Simulation summary

| crystal | symmetry | case | functional | result |
|---|---|---|---|---|
| NaSrCa2Nb4O12 | Pmmn | - | DFT-r2SCAN | shear modulus 91 GPa; Young's modulus 232 GPa |
| ScZr3C4 | Pm-3m | spin-orbit: if heavy | phonons alone in r2SCAN, at 300 K | phonon-limited resistivity at 300 K 8.52 μΩ cm; mean free path of electrons at 300 K in r2SCAN, with any correction for spin-orbit coupling 16.9 nm |
| SnSb4As3(0 0 1) surface | Pm | - | DFT-r2SCAN | surface energy 0.15 J/m2 |
| PbSiF6 | C2/c | (111) surface | r2SCAN+rVV10 | ionization energy 9.46 eV |
| Nb4MoBeSi2 | I4/mcm | - | DFT-r2SCAN | formation energy -0.51 eV/atom |
| Co2InP | Pmmn | - | DFT-PBEsol | volume 13.6 Å³/atom |
| Ge2O3Se | C2 | - | r2SCAN+rVV10 | volume 18.2 Å³/atom |
| AgSbTe3 | R-3m | - | r2SCAN+rVV10 | bulk modulus 44 GPa |